Simulation summary

Q: What does r²SCAN+U give for YCuO2 (space group I4/mmm)?
A: The mass density is 4.80 g/cm^3 and the decomposition energy ΔEd (compound minus competing phases) is 291 meV per atom.

Q: What does DFT-r2SCAN give for Ta4Ag3Al4C2 (space group P-3m1)?
A: The mass density is 9.86 g/cm^3, the decomposition energy ΔEd (compound minus competing phases) is 43 meV per atom, the energy of cohesion is 5.76 eV atom⁻¹ and the electronic density of states at the Fermi level N(EF) is 0.20 per eV per atom.